Simulation summary

Formula; Case; Theory; Remark; Result
two-atom system of uncharged Rh and W in free space; lowest state found, referenced to the free atoms; scalar-relativistic LDA; not checked against measurements; "V(r = 0.4 Å) 7510.3 eV; V(r = 0.45 Å) 5205.8 eV; V(r = 0.5 Å) 3663.7 eV; V(r = 0.6 Å) 1957.0 eV; V(r = 0.7 Å) 1113.0 eV; V(r = 0.8 Å) 644.2 eV"
two-atom system of uncharged Se and Re in free space; lowest state found, referenced to the free atoms; scalar-relativistic Hartree-Fock; "not checked against measurements; lacks spin-orbit coupling, which matters here"; "V(r = 1 Å) 205.2 eV; V(r = 1.1 Å) 132.5 eV; V(r = 1.2 Å) 86.37 eV; V(r = 1.3 Å) 56.13 eV; V(r = 1.4 Å) 36.09 eV; V(r = 1.5 Å) 23.10 eV"
an isolated pair of neutral Sc and Cr atoms; lowest electronic state found, relative to the separate atoms; scalar-relativistic CCSD(T); not checked against measurements; "V(r = 1.2 Å) 23.03 eV; V(r = 1.3 Å) 13.64 eV; V(r = 1.4 Å) 7.730 eV; V(r = 1.8 Å) 0.522 eV; V(r = 2 Å) 0.151 eV"
an isolated pair of neutral Tc and Ag atoms; lowest electronic state found, relative to the separate atoms; scalar-relativistic LDA; not checked against measurements; "V(r = 0.8 Å) 557.4 eV; V(r = 0.9 Å) 330.4 eV; V(r = 1 Å) 202.0 eV; V(r = 1.1 Å) 126.5 eV; V(r = 1.2 Å) 80.35 eV; V(r = 1.3 Å) 51.28 eV"
two-atom system of uncharged Be and Zn in free space; lowest state found, referenced to the free atoms; scalar-relativistic r2SCAN; not checked against measurements; "V(r = 0.8 Å) 55.18 eV; V(r = 0.9 Å) 35.60 eV; V(r = 1 Å) 24.05 eV; V(r = 1.1 Å) 16.78 eV; V(r = 1.2 Å) 11.76 eV; V(r = 1.3 Å) 8.248 eV"
an isolated pair of neutral W and Os atoms; lowest electronic state found, relative to the separate atoms; scalar-relativistic LDA; "not checked against measurements; lacks spin-orbit coupling, which matters here"; "V(r = 1.8 Å) -5.331 eV; V(r = 2 Å) -7.291 eV"
two-atom system of uncharged F and I in free space; lowest state found, referenced to the free atoms; scalar-relativistic Hartree-Fock; not checked against measurements; "V(r = 1.1 Å) 45.59 eV; V(r = 1.2 Å) 26.00 eV; V(r = 1.3 Å) 14.22 eV; V(r = 1.4 Å) 7.220 eV; V(r = 1.5 Å) 3.143 eV; V(r = 1.6 Å) 0.862 eV"
two-atom system of uncharged Zn and La in free space; lowest state found, referenced to the free atoms; scalar-relativistic Hartree-Fock; not checked against measurements; "V(r = 2.2 Å) 2.891 eV; V(r = 2.4 Å) 1.452 eV; V(r = 2.6 Å) 0.681 eV"
two-atom system of uncharged Zr and Pt in free space; lowest state found, referenced to the free atoms; scalar-relativistic ωB97M-V; not checked against measurements; "V(r = 0.8 Å) 660.5 eV; V(r = 0.9 Å) 394.5 eV; V(r = 1 Å) 238.2 eV"
two-atom system of uncharged Cl and W in free space; lowest state found, referenced to the free atoms; scalar-relativistic MP2; not checked against measurements; "V(r = 0.4 Å) 3394.9 eV; V(r = 0.45 Å) 2388.4 eV; V(r = 0.5 Å) 1710.2 eV; V(r = 0.6 Å) 937.2 eV; V(r = 0.7 Å) 553.2 eV; V(r = 0.8 Å) 337.5 eV"
two-atom system of uncharged Br and Sb in free space; lowest state found, referenced to the free atoms; scalar-relativistic Hartree-Fock; not checked against measurements; "V(r = 0.7 Å) 899.4 eV; V(r = 0.8 Å) 549.7 eV; V(r = 0.9 Å) 339.1 eV; V(r = 1 Å) 215.9 eV; V(r = 1.1 Å) 142.1 eV; V(r = 1.2 Å) 95.71 eV"
two-atom system of uncharged Br and Ir in free space; lowest state found, referenced to the free atoms; scalar-relativistic LDA; not checked against measurements; "V(r = 0.35 Å) 9172.5 eV; V(r = 0.4 Å) 6295.5 eV; V(r = 0.45 Å) 4439.4 eV; V(r = 0.5 Å) 3162.1 eV; V(r = 0.6 Å) 1654.9 eV; V(r = 0.7 Å) 933.3 eV"